Simulation summary

TPSS gives orthorhombic InAlSb$_2$ (indium aluminum antimonide) (Amm2, no. 38) (remark: doubtful: it includes the strain energy of another functional's geometry) an E$_{form}$ of 0.08 eV per atom. PBEsol gives orthorhombic intermetallic W$_2$Rh$_3$Co$_3$ (Amm2, no. 38) (+2% uniaxial strain along [001]) a longest Co bond length in the first coordination shell of 2.788 Å and a mean strain normal to the load axis of -0.529 %. Experiment gives unstrained ZnSe (wurtzite, P63mc) a band gap of 2.8 eV. GW (G0W0@PBE) predicts that wurtzite zinc monoselenide (+2% biaxial strain in the (0001) plane) has a calculated direct band gap of 1.996 eV. MACE-MPA-0 (machine-learned potential) predicts that rhombohedral PbB$_2$GeO$_6$ (R-3, no. 148) has an elastic stiffness coefficient c$_{44}$ of 40.14 GPa, a Poisson's ratio (Hill) of 0.304, a polycrystalline longitudinal elastic wave velocity v$_l$ of 5.746 km s⁻¹, a shear sound speed (polycrystalline) of 3.050 km s⁻¹ and a Debye temperature from elastic constants of 451.4 K. PBEsol predicts that PdAuSn2 (P-3m1) (-1% uniaxial strain along [0001]) has a N(E) within ~0.2 eV of E$_F$ of 0.367 states/eV per atom, an average electron speed at the Fermi level of 9.270 10⁵ m/s, an elastic strain energy of 0.786 meV/atom and a uniaxial stress (tension positive) of -0.979 GPa. RPBE gives elemental silicon-II a N(E) within ~0.2 eV of E$_F$ of 0.351 states/eV per atom and an average electron speed at the Fermi level of 12.58 10⁵ m/s. r²SCAN+rVV10 gives hexagonal MoPBr (P-6m2, no. 187) (at 6 GPa) a N(E) within ~0.2 eV of E$_F$ of 0.760 states/eV per atom. PBE gives GaAlSb2 (P-4m2) a volume of 30.1 Å3/atom.